Simulation summary

r2SCAN's bands fitted to HSE06's (with spin-orbit coupling) predicts that orthorhombic AgMg2InS4 (space group Pmn2_1, no. 31) (temperature: 300, bands: hse06, carriers: holes, doping: 19) has an Eg of the adopted band structure in HSE06 with spin-orbit interaction of 2.87 eV.